Calculated properties

Q: What does r2SCAN give for GdLuNi4Al10 (C2/m) (remark: doubtful: it includes the strain energy of another functional's geometry)?
A: The formation energy referenced to the Immm phases of LuNi2Al5 and GdNi2Al5 is 0.300 meV per atom.